Simulation summary

compound; space group; case; functional; electronic DOS in a window of about ±0.4 eV centered on the Fermi energy [states/eV per atom]
VWN2; P3m1; Ni substituting for V (site 3 of 3), 1 in 12; r2SCAN; 0.454
PdHgRh2O6; Cmmm; Cl substituting for O (2-fold site), 1 in 18; LDA; 0.621